DFT results

1. ordered Zr0.5Ti0.5C (R-3m), neutral Ti on the Zr site, 28-atom simulation cell: revPBE density of states within about 0.4 eV of the Fermi level 0.165 states/eV per atom
2. Hf4CN (Cmmm), V substituting for Hf (next to 1 C and 2 N), 25% V: rSCAN density of states within about 0.4 eV of the Fermi level 0.512 states/eV per atom